DFT results

Crystal	Case	Theory	Remark	Depth of EF below the valence-band edge for rigid undoped-host bands with the same hole count [eV]	DOS at the Fermi level in the rigid-band approximation (undoped host, same hole density) [per eV per cm³]
P-site-doped GaP (F-43m) with 3.9×10²⁰ Ge atoms per cm³ (1.56% of that sublattice)	non-SOC calculation, ordered array of neutral impurities, host at its undoped r2SCAN lattice constants	DFT-r2SCAN	not checked against measurements	0.137	4.3e+21